Compound  Space group  System  Method  Remark  Calculated energy gap [eV]
Rh2Ge (rhodium germanide)  #62  (100) face, t_film = 5.4 Å  HISS  -  0.00
Sn2Se3 (tin selenide)  #62  -  optB86b-vdW  -  0.32
Y2ScGe2 (yttrium scandium germanide)  #127  (100) face, t_film = 14.5 Å  r2SCAN  -  0.00
Ga2SnI6 (gallium tin iodide)  #146  two-dimensional crystal, 1 layer thick  HISS  -  3.33
La-Y-Au compound LaYAu4  #123  (101) face, t_film = 10.4 Å  LDA  -  0.00
Pd-In compound Pd3In  #194  (0001) face, t_film = 15.9 Å  LDA  -  0.00
IrCo4Pt  P-3m1  -  HSE06  -  0.00
Y-Fe-Al-Ga compound Y2FeAl5Ga  #107  -  LDA  -  0.00
MgSc2Br6 (magnesium scandium bromide)  #12  two-dimensional crystal, 1 layer thick  rVV10  -  0.00
CaYAuGe  F-43m  -  r²SCAN+SOC  -  0.00
Sc-Ru-Co compound Sc3Ru2Co  -  (110) surface slab, thickness ≈ 9 Å, indexed as {110} in the underlying cubic cell  HSE06  -  0.00
Rh2In2Sn  P-3m1  (10-10) surface, 11.5 Å film  HISS+SOC  -  0.00
RuSeTe  P213  -  HISS  -  1.60
HfSnS4  P21/m  sheet, 2 layers  HSE12  -  2.50
Hf-Ti-Zn-Ga compound HfTiZnGa  #119  (100) face, t_film = 6.2 Å  HSE06  -  0.00
Sc4TiO4Se4(100) surface  #12  t_film = 13.1 Å  HSE06  doubtful  0.22
SrSbS2I  P21/m  (110) surface, 4.2 Å film  HISS  -  3.37
MgZn2S2Se  #44  -  r²SCAN+D3(BJ)-ATM  -  2.74
Cu3AlIn2Se6 (copper aluminum indium selenide)  #5  -  HSE06+D3(BJ)  -  1.17
Yb2Co3NiSi4 (ytterbium cobalt nickel silicide)  #21  -  AM05  4f levels left out  0.00
Y-Pd-Ga compound Y2PdGa2  #12  -  HSE06  -  0.00
Y5RuCu4  -  (110) film, about 7 Å thick  HSEsol  -  0.00
Sc5SeS5(100) surface  #12  t_film = 16.4 Å  HSE06  -  0.00
YScIn2N4 (yttrium scandium indium nitride)  #11  (010) face, t_film = 6.6 Å  PBEsol  -  0.27